| formula | symmetry | case | functional | remark | result |
|---|---|---|---|---|---|
| Ag1 Mg1 Y2 | #225 | - | r2SCAN | - | resistivity at 300 K 45.3 μΩ cm |
| Ca1 I1 O6 Rb1 Sr1 | #146 | - | PBEsol | - | computed band gap 2.59 eV |
| Mg2 Ni1 Sc2 | #139 | (001) in-plane biaxial strain of +1% | OFR2 | - | volume 19.9 Å³ per atom |
| Mg3ZnSi2O8 | R-3m | - | PBEsol | - | volume 9.5 Å³ per atom |
| Al1 C1 Ta2 | #166 | - | LDA | - | volume 14.1 Å³ per atom |
| Sb3 Sc1 Se4 Te2 | #8 | - | r2SCAN+D3(BJ) | - | volume 29.0 Å³ per atom |
| molybdenum triboride (MoB₃) | #166 | - | HSE12s | - | lowest optical phonon at the zone centre (negative if imaginary) 269.7 cm⁻¹ |
| Br3 Cl2 In2 Tl3 | #8 | (001) in-plane biaxial strain of +2.4% | RS-DDH | - | computed smallest direct gap 3.220 eV |
| Al5 Ru3 | #38 | - | PBEsol | - | lowest optical phonon at the zone centre (negative if imaginary) 106.8 cm⁻¹; electron-phonon coupling constant λ 0.827; electrons' mean free path at 300 K 2.747 nm |
| Ge2 Hg2 P3 Sb1 | #5 | in the unit cell of Hg₂Ge₂P₃As | r2SCAN | doubtful: the gap is so narrow that the bands may be crossed or inverted | computed smallest direct gap 0.139 eV |
| MgCdSnS3 | P3m1 | +1% biaxial strain in the (11-20) plane | LDA | - | energy relative to the unstrained cell 1.540 meV/atom; mean in-plane stress, positive in tension 1.300 GPa |
| calcium trisulfide (CaS₃) | #41 | - | r2SCAN+D3(BJ) | doubtful: it includes the strain energy of another functional's geometry | formation energy -1.25 eV per atom |